Simulation summary

| Crystal | Space group | System | Theory | Γ_4ph/Γ_total of heat-carrying modes (600 K, MLIP-based BTE, modified mass for one element) [%] | Λ50 at 600 K (phonon BTE, MLIP, mass of one element changed) [nm] | Phonon BTE thermal conductivity in the a direction at 600 K from an ML potential with a modified mass for one atomic species [W/mK] | b-axis lattice thermal conductivity κ_lat at 600 K with mass substitution on one element (machine-learned interatomic potential, phonon BTE) [W/mK] | Lattice thermal conductivity along the c axis at 600 K (BTE, machine-learning potential) with the atomic mass of one element changed [W/mK] |
|---|---|---|---|---|---|---|---|---|
| monoclinic Ca5O6Sr | No. 12 | temperature: 600, mass of: Sr, mass: 40.1 | Boltzmann equation in PET-MAD, on a structure that the potential relaxed and DFT didn't, with Sr's mass set to 40.1 | 15.6 | 9.6 | 6.04 | 4.56 | 6.27 |